According to the mean of r2SCAN and BEEF-vdW, O* on strained Ti(0001) (ε = -3%) has an O adatom adsorption energy (1/4 ML) of -6.02 eV, a differential adsorption energy of oxygen on going from 1/4 to 1/2 monolayer of -5.54 eV, an E_ads(O) from 1/2 to 1 ML of -4.69 eV, a Δφ(θ = 1/4 ML) of -0.18 eV, a perpendicular stretch frequency ν⊥ of O adatoms at 1/4 ML of 469 cm^-1 and an energy to exchange the top two layers with adsorbed oxygen of 0.00 eV/atom. At the r2SCAN (VASP, relaxed) level, Sb for Si in plane 4 (site 1, with 4 Si as neighbours) at a contact of amorphous Ti0.50Si0.50 on Si, sample 17 shows an energy change on segregation from the bulk of -0.322 eV, an n-SBH change of -0.634 eV and a V_doped − V_undoped of 8.19 Å3. According to r2SCAN (VASP, relaxed, force limit: 0.01, spin orbit: False), In_Si at the a-Ti0.50(Si,Ge)0.50/Si0.5Ge0.5 contact (sample 4, plane 3, site 1, neighbours: 3 Ge, 1 Si) has an energy change on segregation from the bulk of -0.559 eV, an n-SBH change of 0.278 eV and a V_doped − V_undoped of 3.11 Å3. At the r2SCAN (VASP, relaxed, k points: 4, spin orbit: False) level, silicon contacted by amorphous Mo0.33Si0.67 (sample 4) with In in place of Si at site 1 of plane 5 (4 neighboring Si atoms) shows an energy change on segregation from the bulk of -0.212 eV, an n-SBH change of 0.0565 eV and a V_doped − V_undoped of 8.40 Å3. According to r2SCAN (VASP, relaxed, force limit: 0.01), C for Si in plane 4 (site 1, with 4 Si as neighbours) at a contact of amorphous Ti0.50Si0.50 on Si, wide sample 5 has an energy change on segregation from the bulk of -0.265 eV, an n-SBH change of 0.00207 eV and a V_doped − V_undoped of -15.8 Å3. According to HSE06 (VASP, on relaxed structures, test path: True), the O→Si⁴⁺→O hopping pathway for O in a-SiO2 at ε = +5.0% (structure G, site 62, θ(Si–O–Si) = 130°, 134°) has a final-state energy relative to the initial state of the hop of -0.559 eV and an energy barrier for the hop of 1.78 eV. According to r2SCAN (our DFT code, on a learned potential's structure), a Σ3(111) grain boundary in Co with a vacancy at the compressed site (7-fold supercell) has a resistance-area product of 0.3294 fΩ m². According to CCSD(T) (PySCF, jul-cc-pV(D+d)Z), the insertion AlCl + H3Si–OH → H3Si–AlCl–OH has a binding energy Eb of the complex of 29.36 kJ mol⁻¹, an insertion TS energy relative to isolated reactants of 47.76 kJ mol⁻¹ and a reaction energy ΔE of -116.16 kJ mol⁻¹. At the r2SCAN level, a (10-15) grain boundary in Ru, second form shows a GB energy of 1.90 J/m^2, an excess volume per unit grain boundary area of 0.268 angstrom and a resistance-area product of 0.6545 fΩ m². According to PET-MAD (a learned potential), O2 on a monolayer of Pt on Pd(111), with oxygen at 1/2 ML has an O2 dissociation barrier of 0.14 eV and a reaction energy for dissociative O2 adsorption of -0.759 eV. According to PET-MAD (a learned potential), O on the Ru(0001)-supported Cu monolayer with an interlayer of Rh (slab strained by +1%) has an O adatom adsorption energy (1/4 ML) of -2.99 eV, a differential adsorption energy of oxygen on going from 1/4 to 1/2 monolayer of -2.05 eV, an E_ads(O) from 1/2 to 1 ML of -0.531 eV and a perpendicular stretch frequency ν⊥ of O adatoms at 1/4 ML of 372 cm^-1. According to r2SCAN (VASP, relaxed), the Cs hop NH (O site) → Si⁴⁺ → O in a-SiO2 (model A, around site 116, Si-O-Si = 154° and 141°) has a final-state energy relative to the initial state of the hop of 1.28 eV and an energy barrier for the hop of 2.89 eV.